Simulation summary

[r2SCAN+rVV10] monoclinic ZrSnS4 (No. 10) (remark: doubtful: the gap is so narrow that the bands may be inverted): electron effective mass = 0.42 m_e
[DFT-LDA] ScSbSe2Te (R3m): electron effective mass = 0.59 m_e
[GGA-PBEsol] orthorhombic PtNi3Ge2Si2 (No. 38): density of states within about 0.4 eV of the Fermi level = 0.305 states/eV per atom
[DFT-LDA] molybdenite (molybdenum disulphide) (No. 194), neutral S-on-Mo antisite, in-plane strain: +1% biaxial, plane: (0001), cell size: 24 atoms, μ_S at the S-rich limit (remark: doubtful: it includes the strain energy of another functional's geometry): formation energy = 2.3 eV
[r2SCAN meta-GGA] tetragonal SnPbS2 (No. 123), (1 1 0) face, thickness t = 8.7 Å (remark: doubtful: it includes the strain energy of another functional's geometry): surface energy = 0.3 J/m2
[GGA-PBEsol] In (indium), (001) film, thickness of about 12 Å, with substitution of the outermost In by Ti (remark: doubtful): density of states within about 0.2 eV of the Fermi level = 1.196 states/eV per atom
[optB88-vdW] tetragonal In2AlAs3 (No. 119), (1 0 0) face, thickness t = 10.5 Å (remark: doubtful: it includes the strain energy of another functional's geometry): surface energy = 0.7 J/m2
[SCAN] CrGe2Se3 (Immm): magnetic moment = 0.7 μB/atom
[DFT-LDA] WTe2 (tungsten telluride), sheet, at an in-plane biaxial strain of +1%: electron affinity = 3.9 eV
[DFT-LDA] trigonal IrCuAl3 (No. 156): calculated band gap = 0.0 eV
[HSE06@PBE] high-temperature clinoenstatite (magnesium metasilicate), (0 0 1) face, thickness t = 9.9 Å: electron affinity = 2.8 eV
[GGA-PBEsol] 1T-Li2MnO2: calculated widest gap near the Fermi level = 1.007 eV, calculated gap between filled and empty levels = 1.007 eV
[GGA-PBEsol] Mg2Cd2HgS5 (R3m), (11-20) surface, 4.1 Å film: electron affinity = 3.8 eV
[GGA-PBE] tetragonal BaSc4Si3 (No. 123), Mn replacing Sc, 6.25% Mn doping: lattice constant a = 4.580 Å, lattice constant c = 8.983 Å, mean distance from the doped site to its 9 nearest neighbours = 2.964 Å, change in volume per atom = -1.214 %
[GGA-PBEsol] orthorhombic TiVSi2 (No. 71), (1 0 0) face, thickness t = 3.4 Å: work function = 3.8 eV
[r2SCAN meta-GGA] cubic Hf3ZrN4 (No. 221): transverse speed of sound in a polycrystal = 3.690 km/s, elastic Debye temperature = 538.7 K